Calculated properties

* abstraction AlH(CH3)2(g) + CH3(g) → AlH(CH2)(CH3)(g) + CH4(g): transition-state theory with Eckart tunneling on ωB97M-V//ωB97X-D3(BJ) log10(k∞/k_coll) at 100 °C -9.6, log10(k∞/k_coll) at 200 °C -8.5, log10(k∞/k_coll) at 300 °C -7.7, log10(k∞/k_coll) at 400 °C -7.1
* amorphous Al2O3 with 7.2 OH per nm², reaction Mo(MeCp)(CO)2(NO) → Mo(MeCp)(CO)(NO)* + CO (Mo(MeCp)(CO)2(NO) = dicarbonyl(methylcyclopentadienyl)(nitrosyl)molybdenum) at a full inhibitor layer of (dimethylamino)trimethylsilane (bound by SiMe3(NMe2) + H* → SiC3H9* + C2H7N; 2.7 per nm²), 1.11 nm² cell: r2SCAN+rVV10 (remark: not checked against measurements; one patch of a glass that a learned potential made; the slab has a lower form) reaction energy before product desorption, relative to the separated reactants 1.58 eV, ΔEr for non-interacting reactants going to non-interacting products 1.25 eV
* the gas-phase reaction TaI3 → TaI2 + I: a collision-limit estimate on CCSD(T)//PBE0-D3(BJ) (remark: not checked against measurements; a ground state's spin is unsure) upper limit of log10 k∞ (k∞ in s⁻¹) at 200 °C -19.7, upper limit of log10 k∞ (k∞ in s⁻¹) at 300 °C -13.6, upper limit of log10 k∞ (k∞ in s⁻¹) at 400 °C -9.3
* a free-standing (-111) film of 6 cation layers cut from monoclinic (P21/c) HfO2, bare, doped with 1 Ce for Hf per 44 Å² cell, dopants in the outermost cation layer: one-shot HSE06 on r2SCAN+rVV10 orbitals and geometries (remark: not checked against measurements) solution energy (taking up fluorite CeO2 and giving off monoclinic HfO2) -0.282 eV per Ce
* clean Si-Co-Si trilayer-terminated CoSi2(111), surface Si atom (bonded to H, 3 Co and Si; level with the adsorbate-free surface's top heavy atom) beside reacted H2 (split into 2 × H (on Co and Si)), 0.91 nm⁻² coverage: r2SCAN+rVV10 (remark: other products may be lower) length of the Si–H bond 1.68 Å, smallest bond length d(Si–Co) 2.21 Å, largest bond length d(Si–Co) 2.31 Å, Si–Si bond length 2.57 Å
* pristine surface of amorphous InGaZnO4, intact adsorbed AsH3, 0.86 nm⁻² coverage: r2SCAN on r2SCAN+rVV10 geometries (remark: one small patch, and a learned potential made the glass) vacuum level (VL) shift due to the adsorbate, referenced to the adsorbate-free surface -0.86 eV
* α-cristobalite SiO2(101) with 4.9 NH2 per nm², etch step (*O)3Si(NH2) + HF(g) + NH3(g) → (*O)2SiF(NH2) + *OH + NH3(g) (HF breaking the Si-O back bond, with NH3 as the proton's relay), simulation box with 1.63 nm² in-plane area: HSE06-D3(BJ)//r2SCAN+rVV10 with a CCSD(T) cluster correction (remark: r2SCAN+rVV10 missed its lab check on barriers; the surface is metastable, as it has a lower form) E_act (adsorbed reactants → TS) 1.04 eV, barrier height relative to the separated reactants -0.04 eV, energy barrier for the reverse reaction, starting from an intermediate 0.16 eV
* amorphous In-Zn oxide (In:Zn = 1:5), O atom (bonded to 1 In and 3 Zn; 3.36 Å from the defect) at an O vacancy (charge +2; the missing O was bonded to 3 In and 2 Zn; nearest metals In at 2.5 Å, In at 2.5 Å, Zn at 2.5 Å, In at 2.6 Å and Zn at 2.7 Å): r²SCAN (remark: such values missed their lab check; a learned potential made the glass; the sign means little, as η is near 1) ¹⁷O C_Q 1.40 MHz, asymmetry ηQ of the quadrupole coupling tensor 0.95
* Li and Ga co-doped wurtzite ZnO (8.33% and 8.33% of cation sites, respectively), zero stress, single Zn40Li4Ga4O48 SQS, lowest-energy unconstrained switching path found, 48 f.u. reversed: HSE06 on r2SCAN+rVV10 geometries theoretical band gap (at the transition state) 2.53 eV
* perovskite-phase SrTiO3 with Ba occupying 3 of the Sr sites in 4 formula units, lowest arrangement found, (001) film at +3% biaxial strain, space group Pmm2, pseudocubic axes a ≤ b: LDA (remark: not checked against measurements; for one orientation of the dopants) a-axis length 4.042 Å, b lattice parameter 4.042 Å, lattice parameter c 3.838 Å, volume per formula unit 62.72 Å³, mean interoctahedral B–X–B bond angle 170.8 deg
* gaseous GeMe3(tBu), name: (tert-butyl)trimethylgermane: r2SCAN-D4//ωB97X-D3(BJ) (remark: not checked against measurements) VIE 8.62 eV, adiabatic IE 7.70 eV
* gaseous B(CF3)Cl2, name: dichloro(trifluoromethyl)borane: ωB97M-V//ωB97X-D3(BJ) VIE 12.20 eV, adiabatic IE 11.20 eV
* beta-Si3N4, C_Si-O_N complex, charge -1, C1 symmetry, local vibrational mode: the 2nd highest of 2, mainly a stretch of Si-C, in a phonon gap: PBEsol at r2SCAN's lattice (remark: its lab check passed, but had no case like this; may lie within the host's longitudinal optical band) harmonic wavenumber 744 cm-1
* cubic Y2O3 (Ia-3), Ni_Y, ground-state structure at each charge state q: HSEsol (remark: the supercell may bias an open shell's anisotropy; not checked against measurements) lowest diagonal component of the elastic dipole tensor in its principal axes, for charge state -1 and a Fermi level at the valence band edge (positive if it swells the crystal) -8.6 eV, intermediate principal value of the force dipole tensor (elastic dipole, positive for dilation of the crystal) in the -1 charge state, EF at the valence band top -8.6 eV, highest principal component of the elastic dipole tensor, P_max (charge state -1, Fermi level at the valence band maximum, positive for expansion of the host) -4.1 eV
* hydroxylated (-111)-oriented monoclinic HfO2 surface with 2.3 × 10¹⁴ terminal and 2.3 × 10¹⁴ bridging OH per cm², band of the symmetric C-H stretch of CH2 bonded to C and S (one mode per cell) at the reacting site after the step OH* + EtSH → SEt* + H2O, computational cell 1.3 nm² in area: rev-vdW-DF2 (remark: not checked against measurements; the product may have lower forms) surface-normal component of the infrared intensity per cell 2.8 km/mol
* an extra Na atom in hydrogenated amorphous carbon (a-C:H) with 36% H, charge +1, Fermi level at mid-gap, mean over cells' lowest sites: r²SCAN (remark: not checked against measurements; the glass is a bond-switching model) solution energy referenced to bulk Na 0.08 eV, solution energy referenced to the isolated Na atom -0.99 eV
* Ta(HCl)(NH)Cl3 adsorbed on (10-11)-oriented ε-TaN terminated by nitrogen atoms: rev-vdW-DF2 (remark: some starts fell apart, so it may be short-lived) d(Ta_ads–N_surf), shortest 2.03 Å, shortest Ta-Ta bond length at the adsorbate/surface interface 2.86 Å, d(Cl_ads–Ta_surf), shortest 2.55 Å, d(N_ads–Ta_surf), shortest 2.15 Å, longest tantalum-chlorine bond length in the adsorbate 2.80 Å, intra-adsorbate Cl–H bond length 1.30 Å
* F-substituted GaN(0001) (2.9 NH2 replaced per nm², top Ga initially 75% NH2-capped and 25% NH3-capped), periodic surface cell, 1.05 nm² in area: r2SCAN+rVV10 (remark: from a provisional projection; the polar slab has an unscreened field) initial-state average ICOHP of the back bonds to N left unbroken, for surface Ga that gains 1 added F neighbors -5.63 eV, mean ICOHP per intact Ga–N back bond in the modified surface, surface Ga carrying 1 added F -5.90 eV
* amorphous In-Ga-Zn oxide (In:Ga:Zn = 1:1:2), O atom (bonded to 1 In, 1 Ga and 2 Zn; 3.44 Å from the defect) at an O vacancy holding two H (charge 0; as two H on metals; the missing O was bonded to 3 In and 1 Zn; nearest metals In at 2.1 Å, Zn at 2.3 Å, In at 2.5 Å, In at 2.6 Å and Zn at 3.4 Å): r²SCAN (remark: not checked against measurements; a learned potential made the glass; includes a lasting rearrangement of the glass; with the core hole its sign may differ) O 1s XPS binding energy shift (initial-state approximation) referenced to the mean of all O sites in the defect-free film 0.43 eV, change in the atom's initial-state O 1s binding energy on introducing the defect -0.20 eV
* bcc Mo Σ3 (111)[1-10] symmetric tilt grain boundary containing Ag solute, 0.69 nm² per solute atom: r²SCAN (remark: not checked against measurements) surface segregation energy from a substitutional site in bulk Mo, solute at its most stable site on either fracture surface (negative if bound) -2.31 eV
* clean W(110), F atom (in FS; bonded to S) of reacted SF6 (split into FS (on W) and 5 × F (on W)), 0.88 nm⁻² coverage: RPBE ΔSCF on r2SCAN+rVV10 geometries (remark: not checked against measurements; other products may be lower) chemical shift of the fluorine 1s binding energy relative to fluorine bonded to sulfur in SF6 vapour, corrected by adding the work function of the adsorbate-free surface -7.00 eV
* silylation channel of the gas-phase SiCl4 + SiH2Cl2 reaction leading to SiHCl2SiCl3 + HCl: transition-state theory with Eckart tunneling on PBE0-D3(BJ)//ωB97X-D3(BJ) (remark: not checked against measurements) log₁₀[k∞(100 °C)/(cm³ molec⁻¹ s⁻¹)] -49.0, log₁₀[k∞(200 °C)/(cm³ molec⁻¹ s⁻¹)] -41.7, log₁₀[k∞(300 °C)/(cm³ molec⁻¹ s⁻¹)] -36.8, log₁₀[k∞(400 °C)/(cm³ molec⁻¹ s⁻¹)] -33.4
* amorphous phase of In-Ga-Zn-O with 1:4:1 cation stoichiometry, O atom (bonded to 3 Ga; to 4 Ga without the defect; 2.56 Å from the defect) at an O vacancy (charge +2; the missing O was bonded to 2 In and 1 Ga; nearest metals Ga at 2.2 Å, In at 2.5 Å, In at 2.6 Å, Ga at 3.1 Å and In at 3.4 Å): r²SCAN (remark: not checked against measurements; a learned potential made the glass; without the cell's charged background, about 0.2 eV higher per unit of positive charge; with the core hole its sign may differ) O 1s XPS binding energy shift (initial-state approximation) referenced to the mean of all O sites in the defect-free film 0.39 eV, change in the atom's initial-state O 1s binding energy on introducing the defect 0.28 eV
* vapor-phase Ni(CO)3(NH3) splitting into neutral Ni(CO)3 and NH3 fragments: B2GP-PLYP-D3(BJ)//ωB97X-D3(BJ) (remark: not checked against measurements) bond dissociation energy (BDE) at 0 K 1.04 eV